OH-terminated amorphous SiO2 (4.1 OH nm⁻²), band of the bend of OH bonded to Si (one mode per cell) at the reacting site before the step O-H* + (O)2MoCl3* → (O)3MoCl2* + HCl (earlier: MoCl5 binds at O-H and loses Cl as HCl, then the grafted group loses Cl as HCl to another O-H), 1.5 nm² cell by GGA-PBEsol (remark: not checked against measurements; one small patch, and a learned potential made the glass) → out-of-plane IR intensity per cell 23 km/mol
gaseous Fe(O2CH), name: (formato)iron by binary-encounter-Bethe (BEB) theory on G0W0 levels//ωB97X-D3(BJ) (remark: not checked against measurements; a ground state's spin is unsure) → electron-impact TICS at 50 eV 7.89 Å², electron-impact TICS at 70 eV 8.62 Å², electron-impact TICS at 100 eV 8.77 Å², electron-impact TICS at 200 eV 7.64 Å², electron-impact TICS at 500 eV 4.93 Å², electron-impact TICS at 1000 eV 3.13 Å²